| crystal | symmetry | case | method | result |
|---|---|---|---|---|
| Ag1 Au1 Sc1 | - | (110) slab, about 7 Å thick, with Cu for the outermost Ag | DFT-PBEsol | mean distance to the nearest neighbour 2.755 Å; height between the outermost atoms 4.998 Å; distance from a replaced site to the nearest atom of the rest of the film 2.634 Å |
| (010)-oriented Ba1 Cu2 Si1 surface | Pmmn | 13.1 Å film | MACE-MPA-0 (machine-learned potential) | surface energy 0.8 J/m2 |
| Ge2 N4 Zr1 | R3m | In(Ge) (3-fold site), 1 in 8 | DFT-HSE06 | calculated widest gap near the Fermi level 2.264 eV; calculated gap between filled and empty levels 0.000 eV; net spin moment of the cell 1 μB; largest spin moment on one atom 0.156 μB |
| Hf2ZrNbS8 | P3m1 | Br substituting for S (site 1 of 8), 1 in 32 | HSE06+D3(BJ) | density of states within about 0.4 eV of the Fermi level 0.251 states/eV per atom |